Calculated properties

Hf2MnPd9 in P4/mmm, neutral Pd vacancy (VPd) (site 3 of 4), 24-atom cell; r²SCAN; N(E) within ~0.4 eV of E_F 0.381 states/eV per atom; spin polarization P close to the Fermi level 3.33 %; net spin magnetisation per cell 9.014 μB; maximum spin magnetic moment on a single atom 4.385 μB
CoIn3Mg in Pm-3m; PBEsol; N(E) within ~0.4 eV of E_F 0.508 states/eV per atom; max. Γ phonon freq. (computed cell) 296.4 1/cm; G_VRH 14.19 GPa; polycrystalline Young's modulus (Hill) 39.27 GPa; C11 143.5 GPa; C12 12.80 GPa
Te12Ti3Zr in Cm; LDA; N(E) within ~0.4 eV of E_F 0.384 states/eV per atom
FeIr3 in P4/mmm, substitutional Lu impurity at the Ir site (LuIr) (site 1 of 2), 1 in 24; PBEsol; N(E) within ~0.4 eV of E_F 1.064 states/eV per atom; net spin magnetisation per cell 0.001 μB; maximum spin magnetic moment on a single atom 2.362 μB
Lu5OSi3 in Fmmm, neutral O vacancy (VO), 36-atom cell; HSE06; N(E) within ~0.4 eV of E_F 0.501 states/eV per atom
AlGa2La4 in R-3m; BLYP; N(E) within ~0.4 eV of E_F 0.985 states/eV per atom
AsBi3Ga4 in P-43m, neutral antisite Bi on the As sublattice (BiAs), 32-atom cell; r2SCAN+SOC; N(E) within ~0.4 eV of E_F 0.089 states/eV per atom
AgCu19 in P-1, neutral Cu vacancy (site 9 of 10), 40-atom cell; rev-vdW-DF2; N(E) within ~0.4 eV of E_F 0.298 states/eV per atom